monoclinic CsBeSbSe3 [P2_1/c] | r2SCAN+rVV10 | net magnetization 0.00 μ_B/atom
Er3InN [Pm-3m] | DFT-r2SCAN (remark: 4f moments left out) | net magnetization 0.00 μ_B/atom
monoclinic CuIn2Se3I [Cm] | DFT-r2SCAN | net magnetization 0.00 μ_B/atom
tetragonal Ta4N5 [I4/m] | DFT-PBEsol | net magnetization 0.00 μ_B/atom
Ca4V2O9 [P-3c1] | DFT-r2SCAN | net magnetization 0.00 μ_B/atom
rhombohedral ZnInAsTe [R3m] | HSE06+D3 | net magnetization 0.00 μ_B/atom
LiBiSi2O6 [C2/c] | DFT-HSE06 | net magnetization 0.00 μ_B/atom
tetragonal Ta5Se4 [I4/m] | DFT-r2SCAN | net magnetization 0.00 μ_B/atom
monoclinic AuAsO4 [C2/c] | r2SCAN+U | net magnetization 0.00 μ_B/atom
monoclinic Ti5O2 [C2/m] | r2SCAN+rVV10 | net magnetization 0.00 μ_B/atom
Ga-jadeite (NaGaSi2O6) | DFT-HSE06 | net magnetization 0.00 μ_B/atom
orthorhombic YSnGe [Cmcm] | r2SCAN+rVV10 | net magnetization 0.00 μ_B/atom
chalcopyrite lithium indium ditelluride [I-42d] | DFT-r2SCAN | net magnetization 0.00 μ_B/atom
hexagonal Zr5Pb3Te [P6_3/mcm] | DFT-r2SCAN | net magnetization 0.00 μ_B/atom
hexagonal Rh2Sn3 [P6_3/mmc] | DFT-r2SCAN | net magnetization 0.00 μ_B/atom
rhombohedral NaSr3IrO6 [R-3c] | DFT-r2SCAN (remark: the magnetic order is undecided) | net magnetization 0.18 μ_B/atom